Calculated properties

rev-vdW-DF2 run on reaction Rh(CH2CHCHCH2)(Cp)* → Rh(CH2CHCHCH)(Cp)* + H* on Rh(111) precovered with 5.7 NH per nm², 1.57 nm² surface supercell (remark: this method missed its lab check on clean surfaces' barriers; it binds differently on the clean surface) finished: ETS(covered) − ETS(clean), both relative to the gas phase = 2.02 eV
optB88-vdW//rev-vdW-DF2 run on reaction Mo(CH2CHCH2)Cp(CO)2* → Mo(CH2CHCH2)Cp(CO)* + CO* on Mo(321) precovered with 6.6 CO per nm², 1.67 nm² surface supercell (remark: the same calculation in rev-vdW-DF2 missed its lab check on clean surfaces' barriers; the saddle has no imaginary mode on a rigid slab; the clean surface was searched harder than the layer; the saddle is mainly another motion than the bond's breaking) finished: ETS(covered) − ETS(clean), both relative to the gas phase = 1.36 eV
RPBE//rev-vdW-DF2 run on reaction RuO(chd)* → Ru(chd)* + O* on Ru(10-15) precovered with 11.8 O per nm², 1.35 nm² cell, chd: 1,3-cyclohexadiene (remark: the layer rearranges into a higher form than its reference, and a lower one may exist; the search may have missed a lower arrangement of the layer; it binds differently on the clean surface) finished: ETS(covered) − ETS(clean), both relative to the gas phase = 2.75 eV
RPBE//rev-vdW-DF2 run on reaction Ir(cod)(Cp)* → Ir(cod)* + (Cp)* on Ir(111) precovered with 1.2 (Cp) per nm², 1.61 nm² cell, cod: 1,5-cyclooctadiene (remark: DFT didn't follow the whole path; it binds differently on the clean surface; the clean surface's value is doubtful) finished: ETS(covered) − ETS(clean), both relative to the gas phase = 0.22 eV